DFT results

Formula  Symmetry  System  Theory  Result
FeRu4In5  P4/mmm, no. 123  -  PBEsol  cell parameter a 3.199 Å; c-axis lattice parameter 15.70 Å; mass density 10.69 g cm⁻³; mean nearest-neighbor separation 2.743 Å; shortest bond length from In to its first coordination sphere 2.721 Å; largest In–ligand distance in the first coordination shell 3.199 Å
C4Se6  P21/c, no. 14  P = 4 GPa  rVV10  cell parameter a 5.886 Å; unit-cell parameter b 6.662 Å; c-axis lattice parameter 10.23 Å; mass density 4.511 g cm⁻³; mean nearest-neighbor separation 1.757 Å; shortest bond length from C to its first coordination sphere 1.356 Å
TiW2Mo4Al  R3m  +2% uniaxial strain along [0001]  r2SCAN  cell parameter a 4.437 Å; c-axis lattice parameter 44.27 Å; mass density 10.91 g cm⁻³; mean nearest-neighbor separation 2.704 Å; shortest bond length from Mo to its first coordination sphere 2.677 Å; largest Mo–ligand distance in the first coordination shell 3.196 Å
C8H8O2Te2  P-1, no. 2  P = 3 GPa  r²SCAN+D3(BJ)  cell parameter a 3.518 Å; unit-cell parameter b 5.599 Å; c-axis lattice parameter 10.09 Å; mass density 3.321 g cm⁻³; mean nearest-neighbor separation 1.244 Å; shortest bond length from O to its first coordination sphere 1.253 Å